First-principles data

Formula & System & Functional & Remark & Result \\
\hline
4H-SiC (P63mc) with N on 1.56% of the C sites (7.6×10²⁰ cm⁻³) & periodic array of neutral dopants, site beside 4 Si (quasi-cubic), at the undoped r2SCAN lattice, site symmetry 3m, no spin-orbit coupling & HSE06 on r2SCAN geometries & this method missed its lab check; another form is close in energy, and other methods may prefer it; the Fermi level is uncertain & Fermi level above the valence band edge 3.351 eV \\
β-phase Ga2O3 (C2/m) at a doping level of 3.2×10²¹ cm⁻³ (Sn substituting for 8.33% of the Ga atoms) & ordered array of neutral impurities, 6 nearest-neighbor O, pure host's r2SCAN lattice, local symmetry Cs, spin-orbit coupling neglected & DFT (r2SCAN) & the same calculation in HSE06 missed its lab check; the Fermi level is uncertain & Fermi level above the valence band edge 4.662 eV; rise of the absorption edge 1.712 eV \\
hexagonal ZnO (P63mc) with Sc substituting for 2.78% of the Zn atoms (1.2×10²¹ cm⁻³) & without spin-orbit coupling, periodic arrangement of neutral dopant atoms, undoped bulk r2SCAN cell dimensions & HSE06 on r2SCAN geometries & this method missed its lab check & Fermi level above the valence band edge 3.628 eV; rise of the absorption edge 1.259 eV; optical effective mass of the electrons 0.441 m_e; unscreened plasma energy 1.92 eV \\
InGaZnO4 (space group R3m) with 4% Sn substitution on the In sublattice (4.9×10²⁰ cm⁻³) & Ga and Zn ordered into separate layers, periodic impurities in the neutral charge state, lattice vectors from r2SCAN before doping, SOC off & DFT (r2SCAN) & the same calculation in HSE06 missed its lab check & Fermi level above the valence band edge 2.478 eV; rise of the absorption edge 0.736 eV; optical effective mass of the electrons 0.357 m_e; unscreened plasma energy 1.38 eV \\
As-substituted 4H-SiC (P63mc, dopant concentration 7.6×10²⁰ cm⁻³, 1.56% of Si positions) & uncharged dopants in a regular array, each on a quasi-cubic site next to 4 carbon atoms, r2SCAN lattice as before doping, 3m symmetry at the dopant, SOC ignored & DFT (r2SCAN) & the same calculation in HSE06 missed its lab check; another form is close in energy, and other methods may prefer it & Fermi level above the valence band edge 2.848 eV; optical effective mass of the electrons 0.456 m_e; unscreened plasma energy 1.51 eV \\
InGaZnO4 (space group R3m) with 6.25% Sn substitution on the In sublattice (7.7×10²⁰ cm⁻³) & Ga and Zn ordered into separate layers, periodic impurities in the neutral charge state, lattice vectors from r2SCAN before doping, SOC off & LAK on r2SCAN geometries & the same calculation in HSE06 missed its lab check & Fermi level above the valence band edge 2.865 eV; rise of the absorption edge 0.896 eV; optical effective mass of the electrons 0.399 m_e; unscreened plasma energy 1.63 eV \\
ZnO (P63mc) with Ga on 2.78% of the Zn sites (1.2×10²¹ cm⁻³) & periodic array of neutral dopants, at the undoped r2SCAN lattice, no spin-orbit coupling & LAK on r2SCAN geometries & the same calculation in HSE06 missed its lab check & Fermi level above the valence band edge 2.589 eV; rise of the absorption edge 1.262 eV; optical effective mass of the electrons 0.469 m_e; unscreened plasma energy 1.86 eV \\
In2O3 (Ia-3) with Hf on 6.25% of the In sites (1.9×10²¹ cm⁻³) & periodic array of neutral dopants, site beside 6 O, at the undoped r2SCAN lattice, site symmetry 2, no spin-orbit coupling & HSE06 on r2SCAN geometries & this method missed its lab check; another form is close in energy, and other methods may prefer it & Fermi level above the valence band edge 4.269 eV; rise of the absorption edge 1.708 eV; optical effective mass of the electrons 0.444 m_e; unscreened plasma energy 2.44 eV \\
arsenic-doped Si3Ge (P-4m2) with [As_Si] = 1.5×10²¹ cm⁻³ (4.17% of that sublattice) & ordered alloy, periodic array of neutral dopants, site beside 2 Si and 2 Ge, at the undoped r2SCAN lattice, site symmetry mm2, no spin-orbit coupling & LAK on r2SCAN geometries & the same calculation in HSE06 missed its lab check; another form is close in energy, and other methods may prefer it; the sampled k-points may miss some valleys & Fermi level above the valence band edge 1.395 eV; optical effective mass of the electrons 0.494 m_e; unscreened plasma energy 2.05 eV \\
GaAs (F-43m) with Sn on 3.12% of the Ga sites (6.9×10²⁰ cm⁻³) & periodic array of neutral dopants, at the undoped r2SCAN lattice, no spin-orbit coupling & DFT (r2SCAN) & the same calculation in HSE06 missed its lab check; the sampled k-points may miss some valleys & Fermi level above the valence band edge 1.608 eV; rise of the absorption edge 0.733 eV; optical effective mass of the electrons 0.204 m_e; unscreened plasma energy 2.15 eV \\
hexagonal ZnO (P63mc) with Zr substituting for 6.25% of the Zn atoms (2.6×10²¹ cm⁻³) & without spin-orbit coupling, periodic arrangement of neutral dopant atoms, undoped bulk r2SCAN cell dimensions & HSE06 on r2SCAN geometries & this method missed its lab check & Fermi level above the valence band edge 4.476 eV; rise of the absorption edge 2.323 eV; optical effective mass of the electrons 0.661 m_e; unscreened plasma energy 3.32 eV \\
SiGe (F-43m) with Sb on 3.12% of the Si sites (7.3×10²⁰ cm⁻³) & ordered alloy, periodic array of neutral dopants, at the undoped r2SCAN lattice, no spin-orbit coupling & HSE06 on r2SCAN geometries & this method missed its lab check & Fermi level above the valence band edge 1.295 eV; optical effective mass of the electrons 0.363 m_e; unscreened plasma energy 1.67 eV \\
SiGe (F-43m) with Sb replacing 1.56% of the Ge atoms (3.7×10²⁰ cm⁻³) & chemically ordered alloy, periodic neutral impurities, r2SCAN lattice of the undoped host, spin-orbit coupling neglected & LAK on r2SCAN geometries & the same calculation in HSE06 missed its lab check & Fermi level above the valence band edge 1.240 eV; optical effective mass of the electrons 0.339 m_e; unscreened plasma energy 1.22 eV \\
tellurium-doped Si3Ge (P-4m2) with [Te_Ge] = 1.5×10²¹ cm⁻³ (12.5% of that sublattice) & chemically ordered alloy, periodic neutral impurities, r2SCAN lattice of the undoped host, spin-orbit coupling neglected & LAK on r2SCAN geometries & the same calculation in HSE06 missed its lab check; the Fermi level is uncertain; the sampled k-points may miss some valleys & Fermi level above the valence band edge 1.362 eV \\
In2O3 (Ia-3) at a substitutional Ge doping level of 1.9×10²¹/cm³ (6.25% of In positions) & neutral impurity under periodic boundary conditions, site surrounded by 6 O, site-symmetry group -3, cell held at the undoped r2SCAN lattice, without spin-orbit coupling & TASK on r2SCAN geometries & the same calculation in HSE06 missed its lab check; another form is close in energy, and other methods may prefer it & Fermi level above the valence band edge 4.059 eV; rise of the absorption edge 1.424 eV; optical effective mass of the electrons 0.461 m_e; unscreened plasma energy 2.39 eV \\
3C-SiC (F-43m) with P on 3.7% of the C sites (1.8×10²¹ cm⁻³) & periodic array of neutral dopants, at the undoped r2SCAN lattice, no spin-orbit coupling & DFT (r2SCAN) & the same calculation in HSE06 missed its lab check & Fermi level above the valence band edge 2.275 eV; optical effective mass of the electrons 0.384 m_e; unscreened plasma energy 2.54 eV \\
InP (F-43m) with Te on 6.25% of the P sites (1.2×10²¹ cm⁻³) & periodic array of neutral dopants, at the undoped r2SCAN+rVV10 lattice, no spin-orbit coupling & DFT (r2SCAN) & the same calculation in HSE06 missed its lab check; the sampled k-points may miss some valleys & Fermi level above the valence band edge 2.104 eV; rise of the absorption edge 1.122 eV; optical effective mass of the electrons 0.298 m_e; unscreened plasma energy 2.38 eV \\
F-43m InAs with [Se_As] = 1.1×10²¹ cm⁻³ (6.25% of As sites) & neutral dopants in a periodic supercell, lattice constants fixed at the undoped r2SCAN+rVV10 values, without SOC & LAK on r2SCAN geometries & the same calculation in HSE06 missed its lab check; the sampled k-points may miss some valleys & Fermi level above the valence band edge 1.872 eV; rise of the absorption edge 1.390 eV; optical effective mass of the electrons 0.271 m_e; unscreened plasma energy 2.38 eV \\
Si (Fd-3m) with As on 3.12% of the Si sites (1.5×10²¹ cm⁻³) & periodic array of neutral dopants, at the undoped r2SCAN lattice, no spin-orbit coupling & TASK on r2SCAN geometries & the same calculation in HSE06 missed its lab check & Fermi level above the valence band edge 1.363 eV; optical effective mass of the electrons 0.364 m_e; unscreened plasma energy 2.42 eV \\
3C-SiC (space group F-43m) with 0.926% of the Si atoms replaced by As (4.5×10²⁰ cm⁻³) & without spin-orbit coupling, periodic arrangement of neutral dopant atoms, undoped bulk r2SCAN cell dimensions & DFT (r2SCAN) & the same calculation in HSE06 missed its lab check & Fermi level above the valence band edge 2.013 eV; optical effective mass of the electrons 0.328 m_e; unscreened plasma energy 1.37 eV \\
InGaZnO4:Zr (R3m, 11.1% substitution on the In site, [Zr] = 1.4×10²¹ cm⁻³) & Ga and Zn ordered into separate layers, periodic impurities in the neutral charge state, lattice vectors from r2SCAN before doping, SOC off & DFT (r2SCAN) & the same calculation in HSE06 missed its lab check & Fermi level above the valence band edge 3.103 eV; rise of the absorption edge 1.366 eV; optical effective mass of the electrons 0.482 m_e; unscreened plasma energy 1.97 eV \\
N-doped 3C-SiC (F-43m) with 3.12% of the C sites substituted (1.5×10²¹ cm⁻³) & without spin-orbit coupling, periodic arrangement of neutral dopant atoms, undoped bulk r2SCAN cell dimensions & TASK on r2SCAN geometries & the same calculation in HSE06 missed its lab check & Fermi level above the valence band edge 2.649 eV; optical effective mass of the electrons 0.348 m_e; unscreened plasma energy 2.45 eV \\
InGaZnO4:Lu (R3m, 25% substitution on the Zn site, [Lu] = 3.1×10²¹ cm⁻³) & Ga and Zn ordered into separate layers, periodic impurities in the neutral charge state, lattice vectors from r2SCAN before doping, SOC off & TASK on r2SCAN geometries & the same calculation in HSE06 missed its lab check & Fermi level above the valence band edge 4.967 eV; rise of the absorption edge 2.304 eV; optical effective mass of the electrons 0.649 m_e; unscreened plasma energy 2.55 eV \\
Sb-doped Si (Fd-3m, 7.7×10²⁰ cm⁻³, 1.56 at.% substitutional Sb) & without spin-orbit coupling, periodic arrangement of neutral dopant atoms, undoped bulk r2SCAN cell dimensions & DFT (r2SCAN) & the same calculation in HSE06 missed its lab check & Fermi level above the valence band edge 0.992 eV; optical effective mass of the electrons 0.361 m_e; unscreened plasma energy 1.72 eV \\
ZnO (P63mc) with Nb on 6.25% of the Zn sites (2.6×10²¹ cm⁻³) & periodic array of neutral dopants, at the undoped r2SCAN lattice, no spin-orbit coupling & TASK on r2SCAN geometries & the same calculation in HSE06 missed its lab check; the Fermi level is uncertain & Fermi level above the valence band edge 3.593 eV; rise of the absorption edge 1.744 eV \\
InGaZnO4:Hf (R3m, 25% substitution on the Ga site, [Hf] = 3.1×10²¹ cm⁻³) & Ga and Zn ordered into separate layers, periodic impurities in the neutral charge state, lattice vectors from r2SCAN before doping, SOC off & HSE06 on r2SCAN geometries & this method missed its lab check; the Fermi level is uncertain & Fermi level above the valence band edge 4.953 eV; rise of the absorption edge 1.964 eV \\
Si (Fd-3m) with Sb on 0.463% of the Si sites (2.3×10²⁰ cm⁻³) & periodic array of neutral dopants, at the undoped r2SCAN lattice, no spin-orbit coupling & TASK on r2SCAN geometries & the same calculation in HSE06 missed its lab check & Fermi level above the valence band edge 1.132 eV; optical effective mass of the electrons 0.303 m_e; unscreened plasma energy 1.02 eV \\
GaN (P63mc) with O on 2.78% of the N sites (1.2×10²¹ cm⁻³) & periodic array of neutral dopants, at the undoped r2SCAN lattice, no spin-orbit coupling & DFT (r2SCAN) & the same calculation in HSE06 missed its lab check & Fermi level above the valence band edge 3.492 eV; rise of the absorption edge 1.354 eV; optical effective mass of the electrons 0.468 m_e; unscreened plasma energy 1.90 eV \\
As-doped Si3Ge (P-4m2, 1.56% of Ge sites substituted, 1.9×10²⁰ cm⁻³) & chemically ordered alloy, periodic neutral impurities, r2SCAN lattice of the undoped host, spin-orbit coupling neglected & LAK on r2SCAN geometries & the same calculation in HSE06 missed its lab check; the sampled k-points may miss some valleys & Fermi level above the valence band edge 1.099 eV; optical effective mass of the electrons 0.452 m_e; unscreened plasma energy 0.758 eV \\
F-43m GaAs with [Sn_Ga] = 1.4×10²¹ cm⁻³ (6.25% of Ga sites) & without spin-orbit coupling, periodic arrangement of neutral dopant atoms, undoped bulk r2SCAN cell dimensions & DFT (r2SCAN) & the same calculation in HSE06 missed its lab check; the Fermi level is uncertain; the sampled k-points may miss some valleys & Fermi level above the valence band edge 1.708 eV; rise of the absorption edge 0.867 eV \\
GaAs (F-43m) with Sn replacing 1.56% of the Ga atoms (3.4×10²⁰ cm⁻³) & without spin-orbit coupling, periodic arrangement of neutral dopant atoms, undoped bulk r2SCAN cell dimensions & DFT (r2SCAN) & the same calculation in HSE06 missed its lab check; the Fermi level is uncertain; the sampled k-points may miss some valleys & Fermi level above the valence band edge 1.530 eV; rise of the absorption edge 0.647 eV \\
4H-SiC (P63mc) with Sb on 2.78% of the Si sites (1.3×10²¹ cm⁻³) & periodic array of neutral dopants, site beside 4 C (quasi-cubic), at the undoped r2SCAN lattice, site symmetry 3m, no spin-orbit coupling & TASK on r2SCAN geometries & the same calculation in HSE06 missed its lab check; another form is close in energy, and other methods may prefer it & Fermi level above the valence band edge 3.302 eV; optical effective mass of the electrons 0.425 m_e; unscreened plasma energy 2.09 eV \\